## ordered PtGe0.25Si0.75 (space group Pm)
DFT-r2SCAN results
density of states within about 0.2 eV of the Fermi level: 0.213 states/eV per atom

## Rb2PbCuBr6 (space group Fm-3m)
DFT (LDA) results
remark: doubtful
density of states within about 0.2 eV of the Fermi level: 0.212 states/eV per atom

## NaSr2CBr (space group P4mm)
DFT-r2SCAN results
density of states within about 0.2 eV of the Fermi level: 0.215 states/eV per atom

## Au1 In4 Pt1 (space group R-3m), +0.75% (0001) biaxial strain
DFT-PBEsol results
density of states within about 0.2 eV of the Fermi level: 0.350 states/eV per atom
energy relative to the unstrained cell: 0.757 meV/atom
mean in-plane stress, positive in tension: 0.830 GPa

## Co3 Pd1 (space group Cmmm)
TPSS results
remark: doubtful: the average over energy may be far from the value at the Fermi level itself, and can even change the other way
density of states within about 0.2 eV of the Fermi level: 1.181 states/eV per atom

## C15 ZrFe2
DFT (LDA) results
density of states within about 0.2 eV of the Fermi level: 1.364 states/eV per atom
spin polarisation near the Fermi level: -17.01 %
largest spin moment on one atom: 1.377 μB
expt.: ordered moment = 1.56 μB (MgCu2 type, for Fe)

## Ca1 Mn1 Pb2 (space group I4/mmm)
DFT-PBEsol results
remark: not the ground state
density of states within about 0.2 eV of the Fermi level: 0.784 states/eV per atom
spin polarisation near the Fermi level: -27.77 %
largest spin moment on one atom: 3.847 μB

## rhombohedral chromium(III) selenide, +1.2% (0001) biaxial strain
DFT-PBE results
remark: doubtful
density of states within about 0.2 eV of the Fermi level: 0.150 states/eV per atom
spin polarisation near the Fermi level: 97.50 %